Simulation summary

Formula	Symmetry	Case	measured	Method	Remark	Result
In4Te5S	Cm	-	-	DFT-PBEsol	-	transverse wave speed c_T in a polycrystalline solid 1.487 km s⁻¹; θ_D from the mean sound velocity 152.1 K
monoclinic ordered In₀.₂Ga₀.₈Sb	Cm	substitutional Al on the Ga site (Al_Ga) (site 2 of 4), 1 in 12	-	PBEsol+D3(BJ)	-	theoretical electronic gap between occupied and empty levels 0.027 eV
monoclinic Hg₃CdMg₂Te₆	C2	-	-	PET-MAD-S 1.6+D3(BJ) (machine-learned potential)	-	E_form -0.54 eV/atom
trigonal Ga₆P₅As	P3m1	substitutional Si on the P site (Si_P) (site 1 of 5), 20% Si	-	PBE+D3	-	theoretical electronic gap between occupied and empty levels 0.000 eV
Mo4GaS8	F-43m	-	-	HSE03	-	highest spin magnetic moment among all atomic sites 0.173 μB
monoclinic Ta₂RbKO₆	C2/m	-	-	DFT-PBEsol	-	E_form -2.70 eV/atom
alpha-Ga₂O₃	R-3c	substitutional Zr on the Ga site (Zr_Ga), 12.5% Zr	undoped Ga2O3 (α, corundum, R-3c): band gap = 5.1 eV	DFT-PBEsol	-	theoretical max. energy gap near E_F 2.589 eV; theoretical electronic gap between occupied and empty levels 0.000 eV
(11-20)-oriented trigonal AlGaB₂N₄ surface	P3m1	7.2 Å film	-	DFT-PBEsol	-	valence band maximum below the vacuum level 5.14 eV
orthorhombic AuCa₂As	Immm	neutral Au on the Ca site (Au_Ca), under -3% of biaxial strain in the (110) plane (on the ordered crystal's own axes), 32-atom cell	-	DFT (LDA)	-	theoretical electronic gap between occupied and empty levels 0.000 eV
monoclinic Pt₂SnSe₆	C2/m	sheet, 1 layer	-	DFT (LDA)	-	valence band maximum below the vacuum level 5.60 eV
CuZr2	I4/mmm	(001) surface, 22.1 Å film	-	DFT-r2SCAN	-	average nearest-neighbor distance 2.837 Å; separation of the film's two opposite outermost atomic planes 20.05 Å; minimum nearest-neighbour distance 2.806 Å
trigonal W₃Zr₂HfN₆	P3	-	-	DFT-PBE	doubtful: it includes the strain energy of another functional's geometry	E_form -1.09 eV/atom